Computed values

D022 niobium trialuminide in I4/mmm, No. 139, Pd(Nb) center, 1 in 9 / vdW-DF2 / substitution energy 0.84 eV
La1 Mg1 Sb2 in P4/nmm, No. 129 / SCAN+rVV10 / density of states within about 0.4 eV of the Fermi level 0.426 states/eV per atom
C2 Ta2 V1(11-20) in R-3m, No. 166, 6.1 Å film / DFT (PBEsol) / surface energy 3.71 J/m2
F6 Mg1 Pb1(11-20) in R-3, No. 148, 5.3 Å film / DFT (r2SCAN) / ionization energy 9.81 eV
GeS2 in P42/nmc, Bi substituting for Ge, 1 in 8 / HSE06+D3(BJ) / substitution energy 2.06 eV
Al1 Co2 Mo1(110) in Fm-3m, No. 225, 4.1 Å film / DFT (r2SCAN) / net magnetic moment 0.27 μB/atom
Hf5Te4 in I4/m, Na substituting for Hf (12-fold site), 1 in 15 / r2SCAN+SOC (remark: doubtful: it includes the strain energy of another functional's geometry) / substitution energy 1.44 eV
Ni6 P2 Sr1 in P4/mmm, No. 123 / r2SCAN+rVV10 / density of states within about 0.4 eV of the Fermi level 0.975 states/eV per atom / spin polarisation near the Fermi level -28.74 % / largest spin moment on one atom 0.788 μB